Calculated properties

Formula  Case  Theory  Remark  Result
NH2O⁻-mediated Si–N bond breaking in the Si(NHSiH3)2F-NHSiH3 cluster model of silicon nitride in water  3 further explicit waters, etchant at 1 mol/L, associative path  LC-ωPBE-D3(BJ)/SMD//B3LYP-D4  this method missed its lab check; the vibrations don't confirm a saddle  free energy of the Si–O bond-forming transition state TS1 relative to the isolated reactants at 25 °C 32.3 kJ mol⁻¹
Si-Si cleavage step in aqueous OH⁻ etching of the silicon beneath the native oxide (modeled with the Si(OSiH3)(SiH3)2-SiH3 cluster)  3 further explicit waters, etchant at 1 mol/L, associative path  ωB97M-V/C-PCM//B3LYP-D4  this method missed its lab check; in ωB97M-V/SMD it lies below a neighboring minimum, so is no barrier from that side  Gibbs energy of activation for TS1 measured from the separated reactants (Si-O formation and H transfer, 25 °C) 30.7 kJ mol⁻¹; Gibbs free energy of TS3 (H transfer) relative to the separated reactants at 25 °C 1.0 kJ mol⁻¹
the aqueous oxidation of the Ge-H bond of GeH(SiH3)F-H (a cluster model of SiGe) by H2O2  3 further explicit waters, etchant at 1 mol/L, multistep oxidation  PBE0-D3(BJ)/SMD//B3LYP-D4  this method missed its lab check; in ωB97M-V/SMD it lies below a neighboring minimum, so is no barrier from that side  ΔG(separated reactants → TS1) for Ge-O formation with 2 H transfers at 25 °C 57.9 kJ mol⁻¹
splitting of Si(OH)3-OSiH3 (SiO2 model cluster) at the Si–O bond by H2O2 (its O–O bond remaining unbroken) under aqueous conditions  3 further explicit waters, etchant at 1 mol/L, associative path  LC-ωPBE-D3(BJ)/SMD//B3LYP-D4  this method missed its lab check; in ωB97M-V/SMD it lies below a neighboring minimum, so is no barrier from that side  Gibbs energy of activation for TS1 measured from the separated reactants (Si-O formation and H transfer, 25 °C) 71.4 kJ mol⁻¹
the aqueous cleavage of the Si-Br bond of SiH3-Br by HF2⁻  3 further explicit waters, etchant at 1 mol/L, associative path  PBE0-D3(BJ)/SMD//B3LYP-D4  this method missed its lab check; no saddle was found, so a constrained structure stands in for it; in ωB97M-V/SMD it lies below a neighboring minimum, so is no barrier from that side  free energy of the Si–F bond-forming transition state TS1 relative to the isolated reactants at 25 °C 27.2 kJ mol⁻¹
the aqueous cleavage of the Si-O bond of SiF3-OSi(NH2)3 (a cluster model of silicon oxynitride) by acid hydrolysis with H3O⁺  3 further explicit waters, etchant at 1 mol/L, associative path  LC-ωPBE-D3(BJ)/SMD//B3LYP-D4  this method missed its lab check; no saddle was found, so a constrained structure stands in for it  free energy of the Si–O bond-forming transition state TS1 relative to the isolated reactants at 25 °C 4.0 kJ mol⁻¹
rupture of the Ge–H bond in GeH2(GeH3)-H (a cluster representing germanium) on reaction with OH⁻ in aqueous medium  3 further explicit waters, etchant at 1 mol/L, direct path with no adduct  ωB97M-V/SMD//B3LYP-D4  this method missed its lab check; no saddle was found, so a constrained structure stands in for it  Gibbs energy of the first transition state relative to the separated reactants (Ge-O forms, Ge-H breaks and H transfer, 25 °C) 124.3 kJ/mol
oxidation of GeH(SiH3)F-H (a cluster analogue of SiGe) at its Ge-H bond by ethaneperoxoic acid in aqueous media  3 further explicit waters, etchant at 1 mol/L, multistep oxidation  r2SCAN-D4/SMD//B3LYP-D4  this method missed its lab check; no saddle was found, so a constrained structure stands in for it  free energy of the Ge–O bond-forming transition state TS1 relative to the isolated reactants at 25 °C 26.5 kJ mol⁻¹